Calculated properties

Formula, Symmetry, System, Theory, Remark, Result
MgO, "Fm-3m, No. 225", "fluorine substituting for oxygen adjacent to boron substituting for magnesium (FO–BMg), in its lowest form at each charge", HSE06, not checked against measurements, "formation energy relative to the unstrained crystal at -1.5% hydrostatic volume strain, charge +2, Fermi energy at the valence band edge 82 meV; formation energy relative to the unstrained crystal at +1.5% hydrostatic volume strain, charge +2, Fermi energy at the valence band edge -89 meV; formation energy shift for q = +2 at EF = EV under -2% in-plane biaxial strain on (001), energetically preferred orientation 180 meV; formation energy shift for q = +2 at EF = EV under +2% in-plane biaxial strain on (001), energetically preferred orientation -191 meV; formation energy at -1% strain under [110] uniaxial stress relative to the unstrained crystal, charge state +2, energetically most favourable orientation, Fermi level at the valence band maximum 70 meV; formation energy at +1% strain under [110] uniaxial stress relative to the unstrained crystal, charge state +2, energetically most favourable orientation, Fermi level at the valence band maximum 16 meV"
4H-SiC, -, "interstitial molybdenum atom (Mo_i), in its lowest form at each charge", HSE06, the spin is unsure; not checked against measurements, "formation energy relative to the unstrained crystal at -1.5% hydrostatic volume strain, charge +2, Fermi energy at the valence band edge 316 meV; formation energy relative to the unstrained crystal at +1.5% hydrostatic volume strain, charge +2, Fermi energy at the valence band edge -303 meV; change in defect formation energy at -2% biaxial strain in the (001) plane for charge state +2, with the Fermi level at the VBM 1108 meV; change in defect formation energy at +2% biaxial strain in the (001) plane for charge state +2, with the Fermi level at the VBM -698 meV; formation energy at -1% strain under [100] uniaxial stress relative to the unstrained crystal, charge state +2, energetically most favourable orientation, Fermi level at the valence band maximum 296 meV; formation energy at +1% strain under [100] uniaxial stress relative to the unstrained crystal, charge state +2, energetically most favourable orientation, Fermi level at the valence band maximum -136 meV"
wurtzite GaN, P63mc, "O on N's site next to a vacancy of N, in its lowest form at each charge", HSE06, not checked against measurements, "formation energy relative to the unstrained crystal at -1.5% hydrostatic volume strain, charge +1, Fermi energy at the valence band edge -23 meV; formation energy relative to the unstrained crystal at +1.5% hydrostatic volume strain, charge +1, Fermi energy at the valence band edge 8 meV; change in defect formation energy at -2% biaxial strain in the (001) plane for charge state +1, with the Fermi level at the VBM -132 meV; change in defect formation energy at +2% biaxial strain in the (001) plane for charge state +1, with the Fermi level at the VBM 36 meV; formation energy at -1% strain under [100] uniaxial stress relative to the unstrained crystal, charge state +1, energetically most favourable orientation, Fermi level at the valence band maximum -4 meV; formation energy at +1% strain under [100] uniaxial stress relative to the unstrained crystal, charge state +1, energetically most favourable orientation, Fermi level at the valence band maximum 12 meV"
rutile GeO2, "P4_2/mnm, No. 136", "copper substituting for germanium (CuGe), in its lowest form at each charge", HSE06, the supercell may bias an open shell's anisotropy; not checked against measurements, "formation energy relative to the unstrained crystal at -1.5% hydrostatic volume strain, charge -2, Fermi energy at the valence band edge 194 meV; formation energy relative to the unstrained crystal at +1.5% hydrostatic volume strain, charge -2, Fermi energy at the valence band edge -195 meV; change in defect formation energy at +2% biaxial strain in the (001) plane for charge state -2, with the Fermi level at the VBM -374 meV; ΔE^f (q = -2, EF = Ev, σ ∥ [100], ε = -1%) 65 meV; ΔE^f (q = -2, EF = Ev, σ ∥ [100], ε = +1%) -46 meV"
beta-Si3N4, P63/m, "O on N's site next to a vacancy of N, in its lowest form at each charge", HSE06, the pair may not be bound; not checked against measurements, "formation energy relative to the unstrained crystal at -1.5% hydrostatic volume strain, charge +2, Fermi energy at the valence band edge -61 meV; formation energy relative to the unstrained crystal at +1.5% hydrostatic volume strain, charge +2, Fermi energy at the valence band edge 42 meV; change in defect formation energy at -2% biaxial strain in the (001) plane for charge state +2, with the Fermi level at the VBM 103 meV; change in defect formation energy at +2% biaxial strain in the (001) plane for charge state +2, with the Fermi level at the VBM -298 meV; formation energy at -1% strain under [100] uniaxial stress relative to the unstrained crystal, charge state +2, energetically most favourable orientation, Fermi level at the valence band maximum -62 meV; formation energy at +1% strain under [100] uniaxial stress relative to the unstrained crystal, charge state +2, energetically most favourable orientation, Fermi level at the valence band maximum -97 meV"
beta-Ga2O3, -, "sodium substituting for gallium (NaGa), in its lowest form at each charge", HSE06, not checked against measurements, "formation energy relative to the unstrained crystal at -1.5% hydrostatic volume strain, charge -2, Fermi energy at the valence band edge 160 meV; formation energy relative to the unstrained crystal at +1.5% hydrostatic volume strain, charge -2, Fermi energy at the valence band edge -165 meV; change in defect formation energy at -2% biaxial strain in the (001) plane for charge state -2, with the Fermi level at the VBM 274 meV; change in defect formation energy at +2% biaxial strain in the (001) plane for charge state -2, with the Fermi level at the VBM -552 meV; ΔE^f (q = -2, EF = Ev, σ ∥ [100], ε = -1%) 28 meV; ΔE^f (q = -2, EF = Ev, σ ∥ [100], ε = +1%) -36 meV"
wurtzite AlN, P63mc, "Pd on Al's site, in its lowest form at each charge", HSE06, not checked against measurements, "formation energy relative to the unstrained crystal at -1.5% hydrostatic volume strain, charge -1, Fermi energy at the valence band edge 167 meV; formation energy relative to the unstrained crystal at +1.5% hydrostatic volume strain, charge -1, Fermi energy at the valence band edge -164 meV; change in defect formation energy at +2% biaxial strain in the (001) plane for charge state -1, with the Fermi level at the VBM -573 meV; formation energy at -1% strain under [100] uniaxial stress relative to the unstrained crystal, charge state -1, energetically most favourable orientation, Fermi level at the valence band maximum 72 meV; formation energy at +1% strain under [100] uniaxial stress relative to the unstrained crystal, charge state -1, energetically most favourable orientation, Fermi level at the valence band maximum -138 meV"
InGaZnO4, P2/m, "interstitial In, with its cations ordered, in its lowest form at each charge", HSE06, not checked against measurements, "formation energy relative to the unstrained crystal at -1.5% hydrostatic volume strain, charge +3, Fermi energy at the valence band edge 518 meV; formation energy relative to the unstrained crystal at +1.5% hydrostatic volume strain, charge +3, Fermi energy at the valence band edge -499 meV; change in defect formation energy at -2% biaxial strain in the (001) plane for charge state +3, with the Fermi level at the VBM -432 meV; change in defect formation energy at +2% biaxial strain in the (001) plane for charge state +3, with the Fermi level at the VBM 446 meV; ΔE^f (q = +3, EF = Ev, σ ∥ [100], ε = -1%) -20 meV; ΔE^f (q = +3, EF = Ev, σ ∥ [100], ε = +1%) 12 meV"
quartz (SiO2), "P3_221, No. 154", "interstitial silver atom (Ag_i), in its lowest form at each charge", HSE06, a doubtful state; not checked against measurements, "formation energy relative to the unstrained crystal at -1.5% hydrostatic volume strain, charge -1, Fermi energy at the valence band edge 152 meV; formation energy relative to the unstrained crystal at +1.5% hydrostatic volume strain, charge -1, Fermi energy at the valence band edge -156 meV; change in defect formation energy at -2% biaxial strain in the (001) plane for charge state -1, with the Fermi level at the VBM 383 meV; formation energy at -1% strain under [100] uniaxial stress relative to the unstrained crystal, charge state -1, energetically most favourable orientation, Fermi level at the valence band maximum 38 meV; formation energy at +1% strain under [100] uniaxial stress relative to the unstrained crystal, charge state -1, energetically most favourable orientation, Fermi level at the valence band maximum -143 meV"
diamond cubic Si, "Fd-3m, No. 227", "interstitial aluminum atom (Al_i), in its lowest form at each charge", HSE06, -, "formation energy relative to the unstrained crystal at -1.5% hydrostatic volume strain, charge +2, Fermi energy at the valence band edge 116 meV; formation energy relative to the unstrained crystal at +1.5% hydrostatic volume strain, charge +2, Fermi energy at the valence band edge -112 meV; change in defect formation energy at -2% biaxial strain in the (001) plane for charge state +2, with the Fermi level at the VBM 372 meV; change in defect formation energy at +2% biaxial strain in the (001) plane for charge state +2, with the Fermi level at the VBM 135 meV; ΔE^f (q = +2, EF = Ev, σ ∥ [110], ε = -1%) 190 meV; ΔE^f (q = +2, EF = Ev, σ ∥ [110], ε = +1%) 32 meV"
C, "Fd-3m, No. 227", "lithium on a lattice site (LiC), in its lowest form at each charge", HSE06, the spin is unsure, "formation energy relative to the unstrained crystal at -1.5% hydrostatic volume strain, charge +1, Fermi energy at the valence band edge 240 meV; formation energy relative to the unstrained crystal at +1.5% hydrostatic volume strain, charge +1, Fermi energy at the valence band edge -244 meV; formation energy shift for q = +1 at EF = EV under -2% in-plane biaxial strain on (001), energetically preferred orientation 630 meV; formation energy shift for q = +1 at EF = EV under +2% in-plane biaxial strain on (001), energetically preferred orientation -384 meV; formation energy at -1% strain under [110] uniaxial stress relative to the unstrained crystal, charge state +1, energetically most favourable orientation, Fermi level at the valence band maximum 114 meV; formation energy at +1% strain under [110] uniaxial stress relative to the unstrained crystal, charge state +1, energetically most favourable orientation, Fermi level at the valence band maximum -147 meV"
Rh, Fm-3m, Nb on Rh's site, PBEsol, this method missed its lab check, formation energy change ΔE_form for a -1.5% hydrostatic change in cell volume 95 meV; formation energy change ΔE_form for a +1.5% hydrostatic change in cell volume -92 meV; formation energy shift under -2% in-plane biaxial strain on (111) 193 meV; formation energy shift under +2% in-plane biaxial strain on (111) -174 meV; ΔEf at -1% strain under uniaxial stress along [100] 23 meV; ΔEf at +1% strain under uniaxial stress along [100] -25 meV
Au, Fm-3m, Ge on Au's site, PBEsol, this method missed its lab check, formation energy change ΔE_form for a -1.5% hydrostatic change in cell volume 16 meV; formation energy change ΔE_form for a +1.5% hydrostatic change in cell volume -19 meV; formation energy shift under -2% in-plane biaxial strain on (111) -42 meV; formation energy shift under +2% in-plane biaxial strain on (111) -61 meV; ΔEf at -1% strain under uniaxial stress along [100] -3 meV; ΔEf at +1% strain under uniaxial stress along [100] -5 meV
rhombohedral LaAlO3, R-3c, "vacancy of Al next to a vacancy of O, in its lowest form at each charge", HSE06, "rough, as the host's stress is far from linear; the supercell may bias an open shell's anisotropy; not checked against measurements", "formation energy relative to the unstrained crystal at -1.5% hydrostatic volume strain, charge -2, Fermi energy at the valence band edge 84 meV; formation energy relative to the unstrained crystal at +1.5% hydrostatic volume strain, charge -2, Fermi energy at the valence band edge -102 meV; change in defect formation energy at +2% biaxial strain in the (001) plane for charge state -2, with the Fermi level at the VBM -482 meV; formation energy at -1% strain under [100] uniaxial stress relative to the unstrained crystal, charge state -2, energetically most favourable orientation, Fermi level at the valence band maximum -169 meV; formation energy at +1% strain under [100] uniaxial stress relative to the unstrained crystal, charge state -2, energetically most favourable orientation, Fermi level at the valence band maximum -139 meV"
ordered Hf0.5Zr0.5O2, "Pc, No. 7", "fluorine substituting for oxygen adjacent to carbon substituting for oxygen (FO–CO), an ordered alloy, in its lowest form at each charge", HSE06, not checked against measurements, "formation energy relative to the unstrained crystal at -1.5% hydrostatic volume strain, charge +1, Fermi energy at the valence band edge 144 meV; formation energy relative to the unstrained crystal at +1.5% hydrostatic volume strain, charge +1, Fermi energy at the valence band edge -151 meV; change in defect formation energy at -2% biaxial strain in the (001) plane for charge state +1, with the Fermi level at the VBM 159 meV; change in defect formation energy at +2% biaxial strain in the (001) plane for charge state +1, with the Fermi level at the VBM -208 meV; ΔE^f (q = +1, EF = Ev, σ ∥ [100], ε = -1%) -21 meV; ΔE^f (q = +1, EF = Ev, σ ∥ [100], ε = +1%) 14 meV"
B2 NiAl, -, platinum substituting for nickel (PtNi), PBEsol, not checked against measurements, formation energy change ΔE_form for a -1.5% hydrostatic change in cell volume 96 meV; formation energy change ΔE_form for a +1.5% hydrostatic change in cell volume -90 meV; formation energy shift under -2% in-plane biaxial strain on (001) 93 meV; formation energy shift under +2% in-plane biaxial strain on (001) -78 meV; ΔEf at -1% strain under uniaxial stress along [100] 14 meV; ΔEf at +1% strain under uniaxial stress along [100] -12 meV
wurtzite BeO, P63mc, "vacancy of O, in its lowest form at each charge", HSE06, not checked against measurements, "ΔEf (q = 0) at a hydrostatic volume change ΔV/V0 = -1.5% -44 meV; ΔEf (q = 0) at a hydrostatic volume change ΔV/V0 = +1.5% 37 meV; E_form(ε_biax = -2%) − E_form(ε_biax = 0), (001) plane, q = 0 -112 meV; E_form(ε_biax = +2%) − E_form(ε_biax = 0), (001) plane, q = 0 52 meV; ΔEf (q = 0) at -1% strain under uniaxial stress along [100] -17 meV; ΔEf (q = 0) at +1% strain under uniaxial stress along [100] 13 meV"
monoclinic HfO2, "P2_1/c, No. 14", "interstitial hydrogen atom adjacent to an interstitial fluorine atom (H_i–F_i), in its lowest form at each charge", HSE06, the supercell may bias an open shell's anisotropy; not checked against measurements, "formation energy relative to the unstrained crystal at -1.5% hydrostatic volume strain, charge +1, Fermi energy at the valence band edge 32 meV; formation energy relative to the unstrained crystal at +1.5% hydrostatic volume strain, charge +1, Fermi energy at the valence band edge -45 meV; change in defect formation energy at -2% biaxial strain in the (001) plane for charge state +1, with the Fermi level at the VBM 103 meV; change in defect formation energy at +2% biaxial strain in the (001) plane for charge state +1, with the Fermi level at the VBM -122 meV; ΔE^f (q = +1, EF = Ev, σ ∥ [100], ε = -1%) -38 meV; ΔE^f (q = +1, EF = Ev, σ ∥ [100], ε = +1%) 32 meV"
Ge-I, -, "phosphorus on a lattice site adjacent to arsenic on a lattice site (PGe–AsGe), in its lowest form at each charge", HSE06, -, "ΔEf (q = 0) at a hydrostatic volume change ΔV/V0 = -1.5% 0 meV; ΔEf (q = 0) at a hydrostatic volume change ΔV/V0 = +1.5% -4 meV; change in defect formation energy at -2% biaxial strain in the (001) plane, most favorable orientation, charge state 0 -22 meV; change in defect formation energy at +2% biaxial strain in the (001) plane, most favorable orientation, charge state 0 -27 meV; strain-induced shift in formation energy for the lowest-energy defect orientation, uniaxial stress along [110], -1% strain, q = 0 -36 meV; strain-induced shift in formation energy for the lowest-energy defect orientation, uniaxial stress along [110], +1% strain, q = 0 -38 meV"
monoclinic ZrO2, -, "iron substituting for zirconium (FeZr), in its lowest form at each charge", HSE06, the spin is unsure; the supercell may bias an open shell's anisotropy; not checked against measurements, "ΔEf (q = 0) at a hydrostatic volume change ΔV/V0 = -1.5% -57 meV; ΔEf (q = 0) at a hydrostatic volume change ΔV/V0 = +1.5% 52 meV; E_form(ε_biax = -2%) − E_form(ε_biax = 0), (001) plane, q = 0 -286 meV; E_form(ε_biax = +2%) − E_form(ε_biax = 0), (001) plane, q = 0 159 meV; ΔEf (q = 0) at -1% strain under uniaxial stress along [100] -19 meV; ΔEf (q = 0) at +1% strain under uniaxial stress along [100] 19 meV"
fluorite-type CoSi2, -, aluminum substituting for silicon (AlSi), PBEsol, not checked against measurements, formation energy change ΔE_form for a -1.5% hydrostatic change in cell volume 55 meV; formation energy change ΔE_form for a +1.5% hydrostatic change in cell volume -55 meV; formation energy shift under -2% in-plane biaxial strain on (001) 56 meV; formation energy shift under +2% in-plane biaxial strain on (001) -53 meV; ΔEf at -1% strain under uniaxial stress along [100] 9 meV; ΔEf at +1% strain under uniaxial stress along [100] -9 meV
Ag, Fm-3m, Pd on Ag's site, PBEsol, this method missed its lab check, formation energy change ΔE_form for a -1.5% hydrostatic change in cell volume -30 meV; formation energy change ΔE_form for a +1.5% hydrostatic change in cell volume 30 meV; formation energy shift under -2% in-plane biaxial strain on (111) -22 meV; formation energy shift under +2% in-plane biaxial strain on (111) 66 meV; ΔEf at -1% strain under uniaxial stress along [100] -2 meV; ΔEf at +1% strain under uniaxial stress along [100] 5 meV
zinc-blende BN, -, "boron-on-nitrogen antisite (BN), in its lowest form at each charge", HSE06, not checked against measurements, "formation energy relative to the unstrained crystal at -1.5% hydrostatic volume strain, charge -1, Fermi energy at the valence band edge 181 meV; formation energy relative to the unstrained crystal at +1.5% hydrostatic volume strain, charge -1, Fermi energy at the valence band edge -180 meV; formation energy shift for q = -1 at EF = EV under -2% in-plane biaxial strain on (001), energetically preferred orientation 149 meV; formation energy shift for q = -1 at EF = EV under +2% in-plane biaxial strain on (001), energetically preferred orientation -674 meV; formation energy at +1% strain under [110] uniaxial stress relative to the unstrained crystal, charge state -1, energetically most favourable orientation, Fermi level at the valence band maximum -166 meV"
α-Al2O3, "R-3c, No. 167", "oxygen-site vacancy adjacent to germanium substituting for aluminum (VO–GeAl), in its lowest form at each charge", HSE06, not checked against measurements, "formation energy relative to the unstrained crystal at -1.5% hydrostatic volume strain, charge +1, Fermi energy at the valence band edge 27 meV; formation energy relative to the unstrained crystal at +1.5% hydrostatic volume strain, charge +1, Fermi energy at the valence band edge -36 meV; change in defect formation energy at -2% biaxial strain in the (001) plane for charge state +1, with the Fermi level at the VBM 87 meV; change in defect formation energy at +2% biaxial strain in the (001) plane for charge state +1, with the Fermi level at the VBM 65 meV; formation energy at -1% strain under [100] uniaxial stress relative to the unstrained crystal, charge state +1, energetically most favourable orientation, Fermi level at the valence band maximum -20 meV; formation energy at +1% strain under [100] uniaxial stress relative to the unstrained crystal, charge state +1, energetically most favourable orientation, Fermi level at the valence band maximum -30 meV"